DFT results

| formula | space group | case | theory | remark | result |
|---|---|---|---|---|---|
| Cu | Fm-3m | exchange of a solute Mo atom with a neighboring Cu vacancy, d = 2.53 Å, Δ(x, y, z) = (0, 0.5, 0.5) in fractional coordinates | RPBE | not checked against measurements; not relaxed in its magnetic state | energy barrier Eb 0.64 eV |
| gas-phase dissociative ionization e⁻ + ZnH(OtBu) → Zn(OtBu) + H⁺ + 2 e⁻ | - | - | r²SCAN-D4//ωB97X-D3(BJ) | not checked against measurements | thermochemical threshold at 0 K 16.97 eV |
| wurtzite AlN with Mg on 16.7% of the cation sites and Ti on 16.7% of the cation sites | - | (0001) film at 0% biaxial strain, one quasi-random Al32Mg8Ti8N48 cell, single domain | DFT-LDA | not checked against measurements | elastic constant C11 325 GPa; elastic constant C12 145 GPa; elastic constant C13 127 GPa; elastic constant C33 241 GPa; elastic constant C44 97 GPa |
| Br⁺ fragment ion production via e⁻ + CuBr2 → CuBr + Br⁺ + 2e⁻ in the gas phase | - | - | B2GP-PLYP-D3(BJ)//ωB97X-D3(BJ) | not checked against measurements; the double hybrid and the other functionals disagree | thermochemical threshold at 0 K 12.97 eV |
| low-density non-crystalline InGaZnO4 (mass density 5.24 g/cm³) | - | In atom (bonded to 6 O; to 5 O without the defect; 3.64 Å from the defect) at interstitial H (charge -1; as a hydroxyl; nearest metals Zn at 2.5 Å, Ga at 2.5 Å, In at 2.6 Å, In at 2.7 Å and Zn at 3.0 Å) | LAK on r²SCAN geometries | such values missed their lab check, which had only other elements; a learned potential made the glass; metals trap two of the electrons, and in HSE06 such forms are almost never as stable as charge +1; includes a lasting rearrangement of the glass; the sign means little, as η is near 1 | ¹¹⁵In NQCC (C_Q) -191 MHz |
| bond cleavage in isolated Sn(GeH3)Cl3⁻ giving SnCl3 + GeH3⁻ | - | - | ωB97M-V//ωB97X-D3(BJ) | not checked against measurements | dissociation energy at 0 K 2.85 eV |
| the gas-phase dissociative electron attachment e⁻ + C2F → CF⁻ + C | - | parent molecule: fluoroethynyl radical | PBE0-D3(BJ)//ωB97X-D3(BJ) | not checked against measurements | thermochemical threshold at 0 K 4.87 eV |
| amorphous In-Zn-O with In:Zn = 1:5 | - | Zn atom (with a share of the trapped electrons; neighbours O at 1.95 and 2.00 Å; nearest metal Zn at 2.42 Å; 1.94 Å from the defect) at an O vacancy holding one H (charge -1; as H on metal; the missing O was bonded to 4 Zn; nearest metals Zn at 1.8 Å, Zn at 1.9 Å, Zn at 2.2 Å, Zn at 2.8 Å and Zn at 3.4 Å) | r2SCAN meta-GGA | such values missed their lab check; a learned potential made the glass; it may ionize in a larger cell; metals trap two of the electrons, and in HSE06 such forms are almost never as stable as charge +1 | nuclear quadrupole coupling constant C_Q of ⁶⁷Zn 38.8 MHz; asymmetry parameter of the nuclear quadrupole interaction 0.38 |